Calculated properties

orthorhombic ZnMnO3 [Pnma] | r2SCAN+U | average atomic basin volume of zinc from Bader analysis 8.5 Å^3 | average atomic basin volume of manganese from Bader analysis 6.6 Å^3 | average atomic basin volume of oxygen from Bader analysis 10.3 Å^3
monoclinic TlCr2SnO8 [C2/m] | r2SCAN+U | average atomic basin volume of thallium from Bader analysis 29.4 Å^3 | average atomic basin volume of chromium from Bader analysis 7.6 Å^3 | average atomic basin volume of tin from Bader analysis 9.9 Å^3 | average atomic basin volume of oxygen from Bader analysis 16.6 Å^3
orthorhombic La3MgO [Cmmm] | r2SCAN+rVV10 | average atomic basin volume of lanthanum from Bader analysis 30.2 Å^3 | average atomic basin volume of magnesium from Bader analysis 31.6 Å^3 | average atomic basin volume of oxygen from Bader analysis 12.5 Å^3
double perovskite Sr2InIrO6 | r2SCAN | average atomic basin volume of strontium from Bader analysis 15.9 Å^3 | average atomic basin volume of indium from Bader analysis 11.1 Å^3 | average atomic basin volume of iridium from Bader analysis 11.2 Å^3 | average atomic basin volume of oxygen from Bader analysis 12.9 Å^3
Ta4Ni3S16 [C2/m] | r2SCAN+rVV10 | average atomic basin volume of nickel from Bader analysis 9.3 Å^3 | average atomic basin volume of tantalum from Bader analysis 11.4 Å^3 | average atomic basin volume of sulfur from Bader analysis 22.3 Å^3
ScMg4Zr [Pmmm] | r2SCAN | average atomic basin volume of scandium from Bader analysis 28.5 Å^3 | average atomic basin volume of magnesium from Bader analysis 12.8 Å^3 | average atomic basin volume of zirconium from Bader analysis 52.7 Å^3
orthorhombic ScHf2NiIr2Al3 [Amm2] | r2SCAN | average atomic basin volume of scandium from Bader analysis 10.4 Å^3 | average atomic basin volume of hafnium from Bader analysis 13.3 Å^3 | average atomic basin volume of nickel from Bader analysis 25.2 Å^3 | average atomic basin volume of iridium from Bader analysis 28.9 Å^3 | average atomic basin volume of aluminum from Bader analysis 9.4 Å^3
Cu2HgSnTe2S2 [Fmm2] | r2SCAN+rVV10 | average atomic basin volume of copper from Bader analysis 15.5 Å^3 | average atomic basin volume of mercury from Bader analysis 26.4 Å^3 | average atomic basin volume of tin from Bader analysis 22.5 Å^3 | average atomic basin volume of tellurium from Bader analysis 35.2 Å^3 | average atomic basin volume of sulfur from Bader analysis 25.6 Å^3
tetragonal WMnPt6 [P4/mmm] | r2SCAN | average atomic basin volume of tungsten from Bader analysis 12.4 Å^3 | average atomic basin volume of manganese from Bader analysis 10.0 Å^3 | average atomic basin volume of platinum from Bader analysis 16.5 Å^3
triclinic C13H16Br2Zr [P-1] | r2SCAN+rVV10 | average atomic basin volume of zirconium from Bader analysis 13.0 Å^3 | average atomic basin volume of carbon from Bader analysis 10.3 Å^3 | average atomic basin volume of hydrogen from Bader analysis 6.6 Å^3 | average atomic basin volume of bromine from Bader analysis 39.2 Å^3
hexagonal K3Ru2Br9 [P63/m] | r2SCAN+rVV10 | average atomic basin volume of potassium from Bader analysis 22.1 Å^3 | average atomic basin volume of ruthenium from Bader analysis 14.1 Å^3 | average atomic basin volume of bromine from Bader analysis 34.1 Å^3
orthorhombic ZnNiHfO4 [Imma] | r2SCAN+U | average atomic basin volume of zinc from Bader analysis 11.0 Å^3 | average atomic basin volume of nickel from Bader analysis 8.9 Å^3 | average atomic basin volume of hafnium from Bader analysis 9.7 Å^3 | average atomic basin volume of oxygen from Bader analysis 12.7 Å^3
triclinic La4Co3FeO12 [P-1] | r2SCAN+U | average atomic basin volume of lanthanum from Bader analysis 17.1 Å^3 | average atomic basin volume of cobalt from Bader analysis 7.1 Å^3 | average atomic basin volume of iron from Bader analysis 7.0 Å^3 | average atomic basin volume of oxygen from Bader analysis 11.2 Å^3
tetragonal Ga2PoSe2 [I41md] | r2SCAN+rVV10 | average atomic basin volume of gallium from Bader analysis 16.0 Å^3 | average atomic basin volume of polonium from Bader analysis 48.0 Å^3 | average atomic basin volume of selenium from Bader analysis 31.7 Å^3
triclinic C22H18Cr2HgO10 [P-1] | r2SCAN+rVV10 | average atomic basin volume of chromium from Bader analysis 8.5 Å^3 | average atomic basin volume of mercury from Bader analysis 30.0 Å^3 | average atomic basin volume of hydrogen from Bader analysis 6.1 Å^3 | average atomic basin volume of carbon from Bader analysis 9.3 Å^3 | average atomic basin volume of oxygen from Bader analysis 17.6 Å^3
NiMnPdS4 [Imma] | r2SCAN | average atomic basin volume of nickel from Bader analysis 9.6 Å^3 | average atomic basin volume of manganese from Bader analysis 9.2 Å^3 | average atomic basin volume of palladium from Bader analysis 19.3 Å^3 | average atomic basin volume of sulfur from Bader analysis 19.6 Å^3
orthorhombic LaZn4 [Cmcm] | r2SCAN | average atomic basin volume of lanthanum from Bader analysis 23.1 Å^3 | average atomic basin volume of zinc from Bader analysis 18.4 Å^3
rhombohedral Rb4PtP2 [R-3m] | r2SCAN+rVV10 | average atomic basin volume of rubidium from Bader analysis 31.8 Å^3 | average atomic basin volume of platinum from Bader analysis 35.3 Å^3 | average atomic basin volume of phosphorus from Bader analysis 44.0 Å^3
tetragonal LaAu2GaAl4 [P4/nmm] | r2SCAN | average atomic basin volume of lanthanum from Bader analysis 22.5 Å^3 | average atomic basin volume of gold from Bader analysis 35.4 Å^3 | average atomic basin volume of gallium from Bader analysis 26.0 Å^3 | average atomic basin volume of aluminum from Bader analysis 9.4 Å^3
orthorhombic Sr2GaAl3 [Pmm2] | r2SCAN | average atomic basin volume of strontium from Bader analysis 21.5 Å^3 | average atomic basin volume of gallium from Bader analysis 38.4 Å^3 | average atomic basin volume of aluminum from Bader analysis 27.9 Å^3
tetragonal ZrTiAu2Ge4 [P4mm] | r2SCAN | average atomic basin volume of zirconium from Bader analysis 14.5 Å^3 | average atomic basin volume of titanium from Bader analysis 11.1 Å^3 | average atomic basin volume of gold from Bader analysis 18.9 Å^3 | average atomic basin volume of germanium from Bader analysis 19.0 Å^3
BaYPdSe3 [Pnma] | r2SCAN+rVV10 | average atomic basin volume of barium from Bader analysis 26.8 Å^3 | average atomic basin volume of yttrium from Bader analysis 15.1 Å^3 | average atomic basin volume of palladium from Bader analysis 19.4 Å^3 | average atomic basin volume of selenium from Bader analysis 33.0 Å^3
orthorhombic Mg3Au4Al4 [Immm] | r2SCAN | average atomic basin volume of magnesium from Bader analysis 6.7 Å^3 | average atomic basin volume of gold from Bader analysis 37.3 Å^3 | average atomic basin volume of aluminum from Bader analysis 8.4 Å^3
orthorhombic La2AgIn3 [Pmm2] | r2SCAN | average atomic basin volume of lanthanum from Bader analysis 25.1 Å^3 | average atomic basin volume of silver from Bader analysis 26.7 Å^3 | average atomic basin volume of indium from Bader analysis 29.6 Å^3